{"formula": "Cd2MgSe4Zn", "sg": "No. 111", "xc": "PBEsol", "wavenumber of the lowest-lying optical phonon at the Brillouin zone centre (negative if imaginary) [cm-1]": 41.28}
{"formula": "ilmenite-type O3TiZn", "sg": "No. 148", "case": "ε_biax = +2.4% in the (0001) plane, all other strains zero", "xc": "r2SCAN", "low-frequency dielectric constant": 31.3, "observed": "unstrained O3TiZn (R-3): static permittivity 19 (microwave dielectric resonator)"}
{"formula": "Sc3HfTi2P6", "sg": "C2/m", "xc": "AM05", "calculated VBM–CBM gap [eV]": 0.00}
{"formula": "CoNb2Ru3", "sg": "No. 166", "case": "in the unit cell of Nb2Fe3Co", "xc": "HSE03", "calculated VBM–CBM gap [eV]": 0.00}
{"formula": "TiV4W", "sg": "No. 216", "case": "biaxially strained by +1% in the (001) plane", "xc": "SevenNet-l3i5 (machine-learned potential)", "wavenumber of the lowest-lying optical phonon at the Brillouin zone centre (negative if imaginary) [cm-1]": 100.8}
{"formula": "RhTi2", "sg": "No. 139", "case": "biaxially strained by -1.2% in the (001) plane", "xc": "r2SCAN", "remark": "doubtful: the average over energy may be far from the value at the Fermi level itself, and can even change the other way", "density of states within about 0.2 eV of the Fermi energy [states/eV per atom]": 0.417}
{"formula": "AgGaMg2Te4", "sg": "No. 121", "xc": "PET-OMAD-S (machine-learned potential)", "atomic volume [Å³/atom]": 31.7}
{"formula": "Nb6NiPt", "sg": "No. 200", "xc": "HSE06", "Poisson's ratio from the Hill-averaged bulk and shear moduli": 0.301, "polycrystalline longitudinal sound velocity [km/s]": 5.810, "transverse sound velocity v_t of the polycrystalline aggregate [km/s]": 3.099, "θ_D^el [K]": 403.7}
{"formula": "SrIrZn2", "sg": "R3m", "case": "-1.5% biaxial strain in the (0001) plane", "xc": "SG4", "calculated VBM–CBM gap [eV]": 0.00}
{"formula": "GeN2OTi", "sg": "No. 9", "xc": "r2SCAN+D3(BJ)", "reciprocal of the direction-averaged inverse hole effective mass [m₀]": 1.931}
{"formula": "TlCdAsCl6", "sg": "P312", "xc": "PBEsol", "heat of formation [eV per atom]": -0.93}
{"formula": "Mg2Pb3S5", "sg": "No. 166", "case": "under uniaxial strain of -2% in the [1-100] direction", "xc": "r2SCAN+rVV10", "calculated VBM–CBM gap [eV]": 0.23}
{"formula": "Lu5O12TlW", "sg": "No. 1", "xc": "LDA", "remark": "doubtful", "reciprocal of the direction-averaged inverse hole effective mass [m₀]": 1.527}
{"formula": "SZn", "sg": "No. 180", "xc": "r2SCAN+rVV10", "maximum zone-centre phonon frequency ω_max of the modelled cell [cm-1]": 338.9}
{"formula": "Ba4Ge3O10", "sg": "No. 139", "case": "under uniaxial strain of +0.75% in the [110] direction", "xc": "LC-ωPBE", "calculated E_g (direct) [eV]": 7.642, "total energy per atom referenced to zero strain [meV per atom]": 0.634, "uniaxial tensile stress (negative in compression) [GPa]": 2.089}
{"formula": "AlAuSe2", "sg": "No. 15", "xc": "PET-OMat-S (machine-learned potential)", "heat of formation [eV per atom]": -0.51}